Calculated properties

Within DFT (PBE), an iridium-on-nickel substitution (IrNi) in NiCoSi4 in #166 (1 out of 4) (remark: doubtful: it includes the strain energy of another functional's geometry) is found to have an energy of substitution of -0.05 eV.
Within HSE06 hybrid DFT, a nanosheet of tungsten(IV) sulfide is found to have an IP of 6.07 eV.
Within DFT-LDA, yttrium orthoniobate in #4 (remark: doubtful: it includes the strain energy of another functional's geometry) is found to have a ΔH_f of -3.59 eV/atom.
A nanosheet of Mo3Se2S4 was studied in r2SCAN+rVV10 (remark: doubtful: it includes the strain energy of another functional's geometry), where its enthalpy of mixing from the two-dimensional end members MoSe2 and MoS2 of the same structure type equals -2.111 meV per atom.
Within AM05, a silver-on-gold substitution (AgAu) in Au4Ti in #12 (1 out of 24) (remark: doubtful: it includes the strain energy of another functional's geometry) is found to have an energy of substitution of 0.23 eV.
Within DFT (PBE), B2 CoAl in Pm-3m is found to have a ΔH_f of -0.57 eV/atom. Experimentally, it has a formation enthalpy of -26.4 kcal/mol (298 K).
Sc2CS in P3m1 was studied in DFT (PBE), where its a-axis length equals 3.801 Å, its c equals 6.394 Å, its calculated density equals 2.781 g/cc, its mean NN distance equals 2.210 Å and its shortest nearest-neighbor distance equals 2.051 Å.
The (010) surface of CdP4 in P21/c (10.2 Å film) was studied in revPBE+D3(BJ) (remark: doubtful: the cells may differ in a second way, such as a distortion that only some of them made, so their differences needn't come from the stated change), where its E_vac − E_CBM equals 4.25 eV.
Within r2SCAN meta-GGA, a cadmium-on-lead substitution (CdPb) in PbZnPd6 in #123 (1 out of 4) is found to have an a-axis length of 5.674 Å, a c of 3.896 Å, an average distance from the dopant site to its 12 nearest neighbors of 2.829 Å and a change in average atomic volume of -0.836 %.
rhombohedral elemental antimony(0001) (11.0 Å thin film) was studied in PET-OMat-S (machine-learned potential), where its surface energy σ equals 0.19 J m-2.
Within DFT (PBE), a hafnium-on-scandium substitution (HfSc) in Al2InScO6 in #146 (1 out of 4) (remark: doubtful) is found to have an energy of substitution of 1.65 eV.
Ge substituting for N in a sheet of BN (1 in 16) was studied in PBEsol+D3(BJ), where its IP equals 5.25 eV.
Within PET-OMat-S (machine-learned potential), chromic fluoride(10-10) in #167 (4.3 Å thin film) is found to have a surface energy σ of 0.56 J m-2.
Within DFT (PBEsol), the (100) surface of BaBiO2Br in I4mm (8.1 Å film) is found to have a mean NN distance of 2.445 Å, a film thickness t from the outermost nuclear positions of 6.860 Å and a shortest nearest-neighbor distance of 2.048 Å.
Within DFT (PBEsol), ordered GeS0.25Te0.75 in #6 is found to have a calculated E_g of 0.38 eV.
Within DFT-LDA, TaNb3Co8 in P-4m2 is found to have an a-axis length of 4.660 Å and a c of 6.590 Å.
AgLi(001) in #141 (6.0 Å thin film) was studied in PBEsol+D3 (remark: doubtful), where its density of states within about 0.2 eV of the Fermi energy equals 0.385 states/eV per atom.
A (100) slab of ordered RuGe0.5Si0.5 (≈10 Å thick, Ge → Sn substitution at the outermost Ge sites) was studied in r2SCAN meta-GGA, where its calculated E_g equals 0.00 eV.
Within DFT (PBEsol), a neutral Hg interstitial in Hg4S2TeSe in P-4m2 (32-atom cell) is found to have a maximum atomic displacement in the host lattice of 2.158 Å.
Within DFT (PBEsol), ordered Al0.25In0.75Sb0.25As0.75 in #160 is found to have a V/N of 28.3 Å3/atom.
Within mBJ, ordered In0.5Al1.5O3 in #146 is found to have a calculated widest band gap in the vicinity of the Fermi level of 5.320 eV and a calculated energy gap between occupied and unoccupied states of 5.320 eV.
Within DFT (PBE), ordered Sc0.25Ga0.25Al0.5N in #99 is found to have an a-axis length of 3.030 Å, a c of 8.428 Å, a calculated density of 4.821 g/cc, a mean NN distance of 2.022 Å and a shortest nearest-neighbor distance of 1.954 Å.
Within r2SCAN meta-GGA, Ni2Fe(100) in #139 (5.0 Å thin film) is found to have a density of states within about 0.2 eV of the Fermi energy of 1.116 states/eV per atom, a spin polarization around the Fermi energy of -70.03 % and a maximum site-projected spin moment of 3.103 Bohr magnetons.
CaSiGe(11-20) in #160 (7.8 Å thin film) was studied in DFT (PBEsol), where its vacuum work function equals 3.21 eV.
CoPtO2(11-20) in #166 (7.0 Å thin film) was studied in PET-OMat-S (machine-learned potential), where its surface energy σ equals 1.33 J m-2.
A sheet of BiSb3Se2Te4 was studied in PBE0@PBE, where its IP equals 5.48 eV.
Within GFN1-xTB (tight binding), ordered Sn0.125Si0.875 in #215 is found to have a VRH shear modulus G of 39.57 GPa, a Hill-averaged Young's modulus of 102.8 GPa, a ΔH_mix from the Fd-3m end members Si and Sn of 32.45 meV per atom, a polycrystalline Poisson's ratio ν (Hill average) of 0.299, a H_V (empirical estimate) of 5.975 GPa and a longitudinal wave speed c_L in a polycrystal of 6.956 km/s.
A chlorine-on-oxygen substitution (ClO) (site 3 of 8) in ordered Sn0.5Si0.5O2 in #4 (1 out of 16) was studied in DFT (PBE) (remark: doubtful: it includes the strain energy of another functional's geometry), where its energy of substitution equals 3.62 eV.
Within MACE-MPA-0 (machine-learned potential), W2VSi4Ge2 in #8 is found to have a bulk elastic modulus of 213 GPa.
The (010) surface of TiGeSi in C2/c (16.7 Å film) was studied in DFT (PBE), where its vacuum work function equals 4.51 eV.
Ni3Pt in #12 was studied in DFT (PBE), where its V/N equals 12.2 Å3/atom.
A cadmium-on-zinc substitution (CdZn) (site 2 of 2) in SnHfZn2O6 in #146 (1 out of 8) was studied in PBE0@PBE, where its calculated widest band gap in the vicinity of the Fermi level equals 5.137 eV and its calculated energy gap between occupied and unoccupied states equals 5.137 eV.